Simulation summary

formula; functional; remark; k_hop per path along the easiest direction (T = 25 °C) [s⁻¹]; k_hop per path along the easiest direction (T = 100 °C) [s⁻¹]; k_hop per path along the easiest direction (T = 250 °C) [s⁻¹]; k_hop per path along the easiest direction (T = 400 °C) [s⁻¹]
a single Ti adatom on diamond(111), with one H on each top C atom; transition-state theory on rev-vdW-DF2; "the same calculation in r2SCAN+rVV10 missed its lab check on barriers; a barrier under about 0.01 eV isn't resolved; the prefactor is assumed, and may be tenfold off; only a scale, as the barrier is under 3 kT"; 5.1e+12; 6.7e+12; 9.8e+12; 1.3e+13